Computed values

Formula & Symmetry & Functional & Result \\
\hline
monoclinic RbPuO4 & P21/c, monoclinic & r2SCAN+U & mean Bader charge on rubidium atoms 0.90 e; mean Bader charge on plutonium atoms 2.79 e; mean Bader charge on oxygen atoms -0.92 e \\
monoclinic RbTlSb & C2/m, monoclinic & r2SCAN+rVV10 & mean Bader charge on rubidium atoms 0.74 e; mean Bader charge on thallium atoms -0.03 e; mean Bader charge on antimony atoms -0.71 e \\
Au3SnBi & P21/c & DFT (r2SCAN) & mean Bader charge on gold atoms -0.47 e; mean Bader charge on tin atoms 0.78 e; mean Bader charge on bismuth atoms 0.63 e \\
Y2CoRuO6 & P21/c & r2SCAN+U & mean Bader charge on yttrium atoms 2.24 e; mean Bader charge on cobalt atoms 1.39 e; mean Bader charge on ruthenium atoms 1.77 e; mean Bader charge on oxygen atoms -1.28 e \\
tetragonal Cs4USe4 & I-42m, tetragonal & r2SCAN+rVV10 & mean Bader charge on cesium atoms 0.78 e; mean Bader charge on uranium atoms 1.79 e; mean Bader charge on selenium atoms -1.23 e \\
ZrSi64 & P-43m & DFT (r2SCAN) & mean Bader charge on zirconium atoms 1.15 e; mean Bader charge on silicon atoms -0.02 e \\
tetragonal La2AgAu4Ge3 & P-4m2, tetragonal & DFT (r2SCAN) & mean Bader charge on lanthanum atoms 1.68 e; mean Bader charge on silver atoms -0.07 e; mean Bader charge on gold atoms -0.85 e; mean Bader charge on germanium atoms 0.04 e \\
orthorhombic Zr3P2 & Pnma, orthorhombic & DFT (r2SCAN) & mean Bader charge on zirconium atoms 1.28 e; mean Bader charge on phosphorus atoms -1.92 e \\